Crystal, Space group, Case, Functional, Remark, Formation enthalpy [eV]
ordered Sr₀.₅Ca₀.₅F₂, P4/mmm, "neutral strontium vacancy defect (Vac_Sr), 48 atoms per supercell, pure elements as reference", SevenNet-0 (machine-learned potential), -, 12.12
GaIn₂P₃, P3m1, "neutral indium vacancy defect (Vac_In) (site 2 of 2), 24 atoms per supercell, pure elements as reference", PBEsol, doubtful, 3.79